Relaxed structures from a DFT study of the step N2H4 → NHNH2* + H* (N2H4 dissociates at a bond to H) on Mo(110), with half a layer of O in threefold hollows (2×1)

They can include metastable forms, forms that only their symmetry keeps from distorting, and reference structures, such as a clean host or a free molecule. Many lattices were held, and may come from another functional. Learned potentials proposed many of the starting structures, and made any amorphous part.

A slab (4 H, 64 Mo, 2 N and 8 O atoms), relaxed in r2SCAN+rVV10 with the first 32 atoms held:
78
Lattice="10.8912 0 0 -3.6304 10.2683 0 0 0 19" pbc="T T F"
Mo 0.908 1.284 4.75
Mo 3.63 1.284 4.75
Mo 6.353 1.284 4.75
Mo 9.076 1.284 4.75
Mo 0 3.851 4.75
Mo 2.723 3.851 4.75
Mo 5.446 3.851 4.75
Mo 8.168 3.851 4.75
Mo -0.908 6.418 4.75
Mo 1.815 6.418 4.75
Mo 4.538 6.418 4.75
Mo 7.261 6.418 4.75
Mo -1.815 8.985 4.75
Mo 0.908 8.985 4.75
Mo 3.63 8.985 4.75
Mo 6.353 8.985 4.75
Mo 0 0 6.973
Mo 2.723 0 6.973
Mo 5.446 0 6.973
Mo 8.168 0 6.973
Mo -0.908 2.567 6.973
Mo 1.815 2.567 6.973
Mo 4.538 2.567 6.973
Mo 7.261 2.567 6.973
Mo -1.815 5.134 6.973
Mo 0.908 5.134 6.973
Mo 3.63 5.134 6.973
Mo 6.353 5.134 6.973
Mo -2.723 7.701 6.973
Mo 0 7.701 6.973
Mo 2.723 7.701 6.973
Mo 5.446 7.701 6.973
Mo 0.9 1.279 9.217
Mo 3.623 1.301 9.177
Mo 6.35 1.294 9.225
Mo 9.059 1.305 9.154
Mo -0.02 3.842 9.201
Mo 2.696 3.864 9.195
Mo 5.438 3.864 9.239
Mo 8.148 3.871 9.162
Mo -0.91 6.417 9.227
Mo 1.812 6.424 9.213
Mo 7.24 6.437 9.17
Mo -1.821 8.994 9.222
Mo 0.898 8.994 9.169
Mo 3.639 9.004 9.208
Mo 6.333 9.007 9.162
Mo 4.525 6.435 9.261
Mo 9.885 2.688 11.335
Mo 5.338 0.038 11.37
Mo 10.779 0.095 11.35
Mo 1.796 2.521 11.432
Mo 7.286 2.535 11.421
Mo 4.446 2.629 11.405
Mo 6.37 5.106 11.435
Mo 8.97 5.22 11.364
Mo 5.454 7.647 11.428
Mo -0.029 7.688 11.411
Mo 2.556 7.795 11.443
Mo 8.027 7.781 11.365
Mo -0.882 10.238 11.436
Mo 4.568 10.235 11.41
Mo 0.906 5.132 11.476
Mo 3.534 5.133 11.476
O 1.297 0.874 12.575
O 6.75 0.9 12.551
H 3.223 3.314 12.596
O 0.388 3.43 12.604
O 5.912 3.467 12.589
O -0.541 6.087 12.592
O 5.014 6.053 12.638
O -1.443 8.619 12.565
O 4.117 8.662 12.589
N 2.244 5.513 13.129
N 2.304 6.882 13.522
H 2.214 4.882 13.932
H 3.17 7.082 14.029
H 1.492 7.144 14.082

A slab (4 H, 64 Mo, 2 N and 8 O atoms), relaxed in rev-vdW-DF2 with the first 32 atoms held:
78
Lattice="10.8912 0 0 -3.6304 10.2683 0 0 0 19" pbc="T T F"
Mo 0.908 1.284 4.75
Mo 3.63 1.284 4.75
Mo 6.353 1.284 4.75
Mo 9.076 1.284 4.75
Mo 0 3.851 4.75
Mo 2.723 3.851 4.75
Mo 5.446 3.851 4.75
Mo 8.168 3.851 4.75
Mo -0.908 6.418 4.75
Mo 1.815 6.418 4.75
Mo 4.538 6.418 4.75
Mo 7.261 6.418 4.75
Mo -1.815 8.985 4.75
Mo 0.908 8.985 4.75
Mo 3.63 8.985 4.75
Mo 6.353 8.985 4.75
Mo 0 0 6.973
Mo 2.723 0 6.973
Mo 5.446 0 6.973
Mo 8.168 0 6.973
Mo -0.908 2.567 6.973
Mo 1.815 2.567 6.973
Mo 4.538 2.567 6.973
Mo 7.261 2.567 6.973
Mo -1.815 5.134 6.973
Mo 0.908 5.134 6.973
Mo 3.63 5.134 6.973
Mo 6.353 5.134 6.973
Mo -2.723 7.701 6.973
Mo 0 7.701 6.973
Mo 2.723 7.701 6.973
Mo 5.446 7.701 6.973
Mo 0.899 1.28 9.213
Mo 3.62 1.302 9.173
Mo 6.347 1.293 9.223
Mo 9.058 1.306 9.15
Mo -0.02 3.844 9.199
Mo 2.695 3.865 9.192
Mo 5.435 3.866 9.235
Mo 8.146 3.87 9.158
Mo -0.912 6.416 9.223
Mo 1.81 6.424 9.21
Mo 7.238 6.437 9.165
Mo -1.823 8.994 9.22
Mo 0.898 8.994 9.166
Mo 3.636 9.003 9.204
Mo 6.332 9.008 9.158
Mo 4.523 6.435 9.254
Mo 10.778 0.105 11.345
Mo 9.881 2.693 11.333
Mo 5.336 0.05 11.367
Mo 1.787 2.53 11.422
Mo 7.282 2.542 11.411
Mo 4.452 2.629 11.396
Mo 6.364 5.111 11.425
Mo 8.966 5.229 11.359
Mo -0.037 7.693 11.4
Mo 5.444 7.655 11.415
Mo 2.557 7.797 11.442
Mo 8.027 7.79 11.359
Mo -0.891 10.247 11.425
Mo 4.56 10.241 11.398
Mo 0.898 5.141 11.471
Mo 3.536 5.147 11.467
O 1.303 0.881 12.58
O 6.761 0.904 12.555
H 3.217 3.331 12.58
O 0.386 3.438 12.608
O 5.915 3.469 12.591
O -0.541 6.09 12.599
O 5.023 6.057 12.64
O -1.437 8.624 12.569
O 4.121 8.666 12.593
N 2.242 5.518 13.121
N 2.297 6.89 13.519
H 2.207 4.875 13.928
H 3.167 7.095 14.039
H 1.471 7.155 14.077

A slab (4 H, 64 Mo, 2 N and 8 O atoms), relaxed in PBEsol with the first 32 atoms held:
78
Lattice="10.8912 0 0 -3.6304 10.2683 0 0 0 19" pbc="T T F"
Mo 0.908 1.284 4.75
Mo 3.63 1.284 4.75
Mo 6.353 1.284 4.75
Mo 9.076 1.284 4.75
Mo 0 3.851 4.75
Mo 2.723 3.851 4.75
Mo 5.446 3.851 4.75
Mo 8.168 3.851 4.75
Mo -0.908 6.418 4.75
Mo 1.815 6.418 4.75
Mo 4.538 6.418 4.75
Mo 7.261 6.418 4.75
Mo -1.815 8.985 4.75
Mo 0.908 8.985 4.75
Mo 3.63 8.985 4.75
Mo 6.353 8.985 4.75
Mo 0 0 6.973
Mo 2.723 0 6.973
Mo 5.446 0 6.973
Mo 8.168 0 6.973
Mo -0.908 2.567 6.973
Mo 1.815 2.567 6.973
Mo 4.538 2.567 6.973
Mo 7.261 2.567 6.973
Mo -1.815 5.134 6.973
Mo 0.908 5.134 6.973
Mo 3.63 5.134 6.973
Mo 6.353 5.134 6.973
Mo -2.723 7.701 6.973
Mo 0 7.701 6.973
Mo 2.723 7.701 6.973
Mo 5.446 7.701 6.973
Mo 3.621 1.302 9.149
Mo 9.058 1.307 9.128
Mo 8.148 3.87 9.135
Mo 7.238 6.436 9.142
Mo 0.898 8.994 9.142
Mo 6.332 9.008 9.136
Mo 0.897 1.281 9.186
Mo 6.347 1.293 9.195
Mo -0.022 3.844 9.172
Mo 2.694 3.864 9.165
Mo 5.436 3.865 9.207
Mo -0.914 6.418 9.196
Mo 1.81 6.425 9.183
Mo 4.523 6.437 9.224
Mo -1.825 8.995 9.193
Mo 3.637 9.006 9.175
Mo 5.342 0.051 11.315
Mo 10.783 0.107 11.294
Mo 4.459 2.633 11.342
Mo 9.888 2.697 11.285
Mo 8.972 5.234 11.31
Mo 8.033 7.791 11.308
Mo 4.556 10.237 11.348
Mo 1.783 2.526 11.372
Mo 7.281 2.539 11.361
Mo 0.892 5.141 11.419
Mo 3.537 5.147 11.412
Mo 6.359 5.109 11.374
Mo -0.041 7.692 11.353
Mo 5.438 7.652 11.364
Mo 2.56 7.8 11.39
Mo -0.894 10.244 11.374
O 1.31 0.878 12.516
O 6.767 0.901 12.491
O 0.396 3.437 12.546
H 3.213 3.371 12.484
O 5.918 3.464 12.524
O -0.535 6.089 12.537
O -1.435 8.622 12.505
O 4.121 8.659 12.53
O 5.022 6.05 12.574
N 2.246 5.524 13.045
N 2.315 6.886 13.438
H 2.212 4.88 13.85
H 3.197 7.092 13.938
H 1.498 7.166 14.001
